Computed values

According to HSE06, a (010)-oriented orthorhombic Ir<sub>6</sub>Zn<sub>5</sub>Ge surface in #65 (12.7 Å thick layer) has a calculated bandgap energy of 0.00 eV.
According to PBEsol, the (100) surface of KHBr2 in I4/mcm (14.5 Å film) has a CBM depth below vacuum of 2.26 eV.
According to r2SCAN, Te substituting for P (next to 4 Al) in In2Al5P3As4 in R3m (1 in 9) has a substitutional energy of 1.57 eV.
At the PBEsol level, a (010)-oriented double perovskite Ca<sub>2</sub>ScOsO<sub>6</sub> surface (5.6 Å thick layer) (remark: not the ground state) shows a net spin moment of 0.30 μB per atom.
According to optB88-vdW, monoclinic Sc<sub>3</sub>Pd<sub>2</sub>Al<sub>2</sub>Ga<sub>2</sub> in #6 (remark: doubtful: it includes the strain energy of another functional's geometry) has a formation energy per atom of -0.80 eV atom⁻¹.
According to LDA, a slab model of the (11-20) surface of CoCu<sub>2</sub>Al (film thickness ~8 Å) has a calculated bandgap energy of 0.00 eV.
According to r2SCAN+rVV10, a (001)-oriented cubic Mn<sub>4</sub>GeS<sub>8</sub> surface in #216 (9.3 Å thick layer) has a density of states N(E) averaged over approximately E<sub>F</sub> ± 0.2 eV of 0.344 states/eV per atom, a spin polarization ratio near the Fermi energy of 85.09 % and a maximum atom-resolved spin moment of 3.819 Bohr magnetons.
At the LDA level, a (100)-oriented tetragonal YZnGa<sub>3</sub> surface in #107 (6.2 Å thick layer) shows a vacuum work function of 4.48 eV.
At the r2SCAN level, a (10-11)-oriented D019 Fe<sub>3</sub>Ge surface in #194 (6.0 Å thick layer) shows a density of states N(E) averaged over approximately E<sub>F</sub> ± 0.2 eV of 0.645 states/eV per atom, a spin polarization ratio near the Fermi energy of -33.06 % and a maximum atom-resolved spin moment of 2.990 Bohr magnetons.
According to PBEsol, a (010)-oriented monoclinic CdZn<sub>3</sub>S<sub>4</sub> surface in #8 (3.9 Å thick layer) has a CBM depth below vacuum of 3.39 eV.
At the r2SCAN+D3(BJ) level, a substitutional vanadium impurity at the Hf site (next to 3 S and 3 Se) in trigonal Hf<sub>2</sub>SSe<sub>3</sub> in #156 (1 of 8 replaced) shows an a of 3.681 Å, a cell length c of 12.18 Å, an average distance from the dopant site to its 6 nearest neighbors of 2.517 Å and a relative variation of the volume per atom of -2.363 %.
According to HSE06, a neutral Ga interstitial in Ga3AlNP3 in P3m1 (32-atom cell) (remark: doubtful) has a total spin magnetic moment of the cell of 0.500 Bohr magnetons and a maximum atom-resolved spin moment of 0.152 Bohr magnetons.
According to rVV10, a neutral P vacancy (site 3 of 4) in P in Amm2 (24-atom cell, from the pure elements) has a formation energy E<sub>f</sub> of 1.73 eV.
At the PBEsol level, a substitutional N impurity at the O site (N<sub>O</sub>) in cubic Y<sub>4</sub>O in #221 (1 of 8 replaced) shows a density of states N(E) averaged over approximately E<sub>F</sub> ± 0.4 eV of 1.136 states/eV per atom.
According to HISS, a substitutional Sn impurity at the Si site (Sn<sub>Si</sub>) in Mn5Si3-type Zr<sub>5</sub>Si<sub>3</sub> (1 of 12 replaced) has a density of states N(E) averaged over approximately E<sub>F</sub> ± 0.4 eV of 0.364 states/eV per atom.
According to r2SCAN, monoclinic Rb<sub>2</sub>In<sub>2</sub>SeS<sub>3</sub> in #6 has an alloy formation enthalpy from the R-3m parent compounds RbInS<sub>2</sub> and RbInSe<sub>2</sub> of 7.030 meV/atom.